First-principles data

orthorhombic zinc metasilicate (Pnma) by LDA (remark: doubtful: it includes the strain energy of another functional's geometry) → enthalpy of formation -2.4 eV per atom; vs observed: ZnSiO3 (phase not stated): formation enthalpy -306.95 kcal/mol (298 K)